formula	method	remark	log10 of the desorption rate constant in s⁻¹ (200 °C)	log10 of the desorption rate constant in s⁻¹ (300 °C)	log10 of the desorption rate constant in s⁻¹ (400 °C)
Al(C₂H₅)Cl₂ on the (101) face of Al/Cu-terminated θ-CuAl₂	detailed balance with unit sticking on rev-vdW-DF2	this method missed its lab check on binding energies	2.0	4.6	6.4